Task: estimate the PBE0-D3(BJ)/SMD//B3LYP-D4 result for the transformation of H2O plus Hf(OH)3(NH2) into NH3 plus Hf(OH)4 under aqueous conditions (1 molar in pure water, molecules treated as undissociated, explicit solvent omitted) (remark: checked against only a few measurements).
Answer: reaction Gibbs energy ΔrG at 25 °C -74.6 kJ mol⁻¹

Q: What does PBEsol ΔSCF on r²SCAN+rVV10 geometries give for a surface Cu atom (bonded to 9 Cu, and to N of the adsorbate; 0.2 Å above the adsorbate-free surface's top heavy atom) beside intact adsorbed BuNH2 on adsorbate-free Cu(111) (adsorption density 1.14 nm⁻²) (remark: its lab check passed, but had no case like this)?
A: The Cu 2p3/2 BE (vs. EF, one-point calibration to experiment) is 932.53 eV and the Cu 2p3/2 relative binding energy (substrate line set to zero) is -0.28 eV.

Q: What does transition-state theory on HSE06-D3(BJ)//r²SCAN+rVV10 give for the reaction Si2H5* + H* → SiH2* + SiH4(g) (elimination from an adsorbed fragment; the group's SiH3 leaves with the other site's H, and its Si atom bonds to that site) at the two atoms of one dimer (Ge-Si2H5 and Ge-H) on H-terminated Si(001)-(2×1) except at the reaction site (surface cell area 2.36 nm²) (remark: not checked against measurements; a lower path may exist)?
A: The log k (base 10, s⁻¹), 400 °C is -2.5, the log k (base 10, s⁻¹), 600 °C is 1.6, the log k (base 10, s⁻¹), 800 °C is 4.1 and the log k (base 10, s⁻¹), 1000 °C is 5.9.

Task: estimate the r²SCAN+rVV10//rev-vdW-DF2 result for the elementary step CH3CNHC* + * → CH3CNC* + H* on Ru(10-15) (remark: the same calculation in rev-vdW-DF2 missed its lab check).
Answer: barrier height from the adsorbed reactant to the transition state 1.28 eV

Task: estimate the RPBE//r²SCAN+rVV10 result for initially bare amorphous HfO2, after replacing 0.8 O per nm² by 2 F each (1.20 nm² cell) (remark: one patch of a glass that a learned potential made).
Answer: ΔV_vac relative to the unmodified surface, referenced to the bulk-like potential in the slab interior 0.29 eV

Task: estimate the DFT (LDA) result for the AbA-CaC-AbA polytype of 3-layer MoSe2 (notation starts at the bottom, capitals mark anions, subject to a perpendicular field D/ε0, positive when directed upward, structure kept fixed, step is the potential change from the lower vacuum to the upper, net of the bare applied-field drop) (remark: not checked against measurements).
Answer: potential jump in a 2 V/nm applied perpendicular field 3385.5 mV

Q: What does ωB97M-V with measured sublimation enthalpies give for the reaction CoCl2(g) → Co(s) + Cl2(g) (remark: this method missed its lab check)?
A: The reaction enthalpy at 298 K is 0.98 eV.

Q: What does CCSD(T)//ωB97X-D3(BJ) give for the gas-phase dissociative ionization e⁻ + AlH2(NEtMe2) → AlH2⁺ + NEtMe2 + 2 e⁻ (remark: not checked against measurements)?
A: The reaction threshold energy from thermochemistry at 0 K is 8.32 eV.